Simulation summary

## VAg2 (space group Cmcm, No. 63)
HSE results
remark: not the ground state; doubtful: the cell isn't fully relaxed
lowest optical phonon at the zone centre (negative if imaginary): 48.12 cm⁻¹

## NaBeAs (space group P-6m2), on the lattice of NaBeP
r²SCAN results
remark: without LO-TO splitting
highest zone-center phonon frequency: 681 cm-1

## MnCo2CuN (space group P4/mmm)
GGA-PBEsol results
transverse speed of sound in a polycrystal: 3.369 km/s
elastic Debye temperature: 518.6 K

## HfFe2Pd9 (space group P-3m1)
HISS results
remark: not the ground state
volume: 15 Å³/atom

## MgCd3S2Se2 (space group R-3m, No. 166)
GGA-PBEsol results
remark: without LO-TO splitting
highest zone-center phonon frequency: 289 cm-1

## SnPbTi2O6 (space group I4mm, No. 107)
GGA-PBEsol results
hole mass (harmonic mean over directions): 0.551 m_e
shear modulus (Hill average): 40.16 GPa
Young's modulus (Hill average): 101.8 GPa
highest zone-centre vibration of the computed cell: 823.0 cm⁻¹
energy of mixing from PbTiO3 and SnTiO3 in the P4mm structure: -1.183 meV/atom

## Cs2Al2As2S (space group C2/m, No. 12), at 8 GPa
HSE results
remark: without LO-TO splitting
highest zone-center phonon frequency: 502 cm-1

## TiRu3 (space group P63/mmc, No. 194)
GGA-PBEsol results
formation energy: -0.2 eV/atom